DFT results

crystal	space group	case	functional	remark	formation energy [eV per atom]	lab value
ScFe6Sn6	P6/mmm	-	GGA-PBE	-	-0.1	-
CuIn3	P4/mmm	-	GGA-PBEsol	doubtful: it includes the strain energy of another functional's geometry	0.1	-
trigonal SnMo₂CGe₂	No. 156	-	rev-vdW-DF2	doubtful: it includes the strain energy of another functional's geometry	0.6	-
trigonal In₄Al₂As₃Sb₃	No. 156	-	revPBE+D3(BJ)	doubtful: it includes the strain energy of another functional's geometry	-0.1	-
PdNiGe2	Pmn21	-	GGA-PBE	-	-0.3	-
CdSn3O4	Cm	-	rev-vdW-DF2	-	-1.3	-
hexagonal ordered Sn₀.₅Ge₀.₅	No. 186	-	SevenNet-0 (machine-learned potential)	-	0.0	-
monoclinic hafnium zirconium nitride HfZr₅N₆	No. 12	-	PET-MAD-S 1.6 (machine-learned potential)	-	-2.0	-
trigonal tin lead germanide Sn₄PbGe₃	No. 156	-	GGA-PBE	-	0.1	-
rhombohedral lead tin telluride PbSnTe₃	No. 160	-	rev-vdW-DF2	-	-0.2	-
monoclinic platinum nickel titanium silicide Pt₃NiTi₂Si₂	No. 6	-	SevenNet-l3i5 (machine-learned potential)	-	-0.7	-
monoclinic rubidium silver iron fluoride Rb₂AgFe₃F₁₂	No. 12	-	PBE+U	-	-2.6	-
hexagonal magnesium platinum silicide Mg₂PtSi	No. 194	-	PET-OMAD-S (machine-learned potential)	-	-0.6	-
monoclinic hafnium titanium vanadium oxide HfTi₂VO₈	No. 6	-	GGA-PBEsol	-	-3.0	-
Na2CuCl3	P-3m1	-	WC	-	-1.4	-
tetragonal barium hafnium oxide BaHf₃O₆	No. 123	-	PW91	doubtful: it includes the strain energy of another functional's geometry	-2.9	-
monoclinic titanium iridium silicide Ti₃IrSi₄	No. 6	-	LDA	-	-0.7	-
orthorhombic titanium zirconium oxide TiZr₂O₆	No. 71	-	r²SCAN	-	-3.4	-
CuAl	P3m1	-	MACE-MPA-0 (machine-learned potential)	-	0.0	CuAl (η2, C2/m): formation enthalpy = -39.9 kJ/mol, or -0.207 eV/atom
trigonal ordered Sn₀.₂₅Ge₀.₅₆₂₅Si₀.₁₈₇₅	No. 156	-	MS2	doubtful: it includes the strain energy of another functional's geometry	0.1	-
tin platinum telluride SnPt₂Te₆	-	isolated sheet	r²SCAN	-	-0.3	-
tetragonal strontium tantalum tin oxide Sr₂TaSnO₆	No. 123	-	r²SCAN	doubtful: it includes the strain energy of another functional's geometry	-2.8	-
tetragonal vanadium molybdenum oxide VMoO₅	No. 107	-	r²SCAN	-	-2.2	-
MoGeSi	I4mm	-	PET-OMat-S (machine-learned potential)	-	-0.3	-
Si4Ge5C	R3m	-	r²SCAN	doubtful: it includes the strain energy of another functional's geometry	0.3	-
cubic yttrium scandium oxide YScO₃	No. 221	-	GGA-PBE	-	-3.1	-
YAl3N4	Pm	-	PET-MAD-S 1.6 (machine-learned potential)	-	-1.5	-
rhombohedral strontium scandium tantalum oxide Sr₂ScTaO₆	No. 148	-	AM05	doubtful: it includes the strain energy of another functional's geometry	-3.2	-
orthorhombic ZnSiN₂	No. 33	-	PBE+D3(BJ)	doubtful: it includes the strain energy of another functional's geometry	-0.9	-
cubic intermetallic AuCu₂	No. 227	-	GGA-PBE	-	0.0	-
tetragonal In₅Sb₄Bi	No. 119	-	r2SCAN+SOC	doubtful: it includes the strain energy of another functional's geometry	-0.2	-
Zr₂AlC MAX phase	No. 194	-	LDA	doubtful: it includes the strain energy of another functional's geometry	-0.7	-